Simulation summary

According to BEEF-vdW, IrRhPt4Al6 (I4/mmm) has an E_f of -0.94 eV/atom.
According to HSE06, LiBa4CuC2O10 (No. 121) has an E_f of -2.17 eV/atom.
At the BLYP level, LaTiO (No. 129) (remark: doubtful) shows an E_f of -1.88 eV/atom.
According to r2SCAN+rVV10, TiCu2Si (P4/mmm) has an E_f of -0.30 eV/atom.
At the HSE06 level, Mg2HfZrN4 (P2/m) shows an E_f of -1.50 eV/atom.
According to HSE06, Cs2KOBr (No. 123) has an E_f of -1.33 eV/atom.
According to LDA, Sr3SiO (No. 74) has an E_f of -1.52 eV/atom.
At the PBEsol level, NbSiSb (No. 129) shows an E_f of -0.52 eV/atom.
According to PBEsol, MoAlC (No. 129) has an E_f of 0.09 eV/atom.
According to PET-OMat-S (machine-learned potential), In3Al2GaSb6 (C2/m) has an E_f of 0.05 eV/atom.
According to r2SCAN, Na2AcLuS4 (P2/m) has an E_f of -2.08 eV/atom.
According to TM, HfTiMoAg (P4mm) has an E_f of -0.08 eV/atom.
At the PET-OMat-S (machine-learned potential) level, Hf3ZrTi2N6 (P4/mmm) shows an E_f of -1.78 eV/atom.
At the HSE06 level, Ti3VC2N2 (P4mm) (remark: doubtful: it includes the strain energy of another functional's geometry) shows an E_f of -1.33 eV/atom.
At the HSE06 level, KAl2NbO6 (No. 12) (remark: doubtful: it includes the strain energy of another functional's geometry) shows an E_f of -2.70 eV/atom.
According to PET-MAD-S 1.6 (machine-learned potential), GaAlBP3 (No. 44) has an E_f of -0.37 eV/atom.